{"compound": "tetragonal Pd4Ni5", "space_group": "#139", "method": "r2SCAN meta-GGA", "V/N [A^3/atom]": 13}
{"compound": "triclinic ScAsF8", "space_group": "#2", "method": "HSE06+D3", "V/N [A^3/atom]": 14}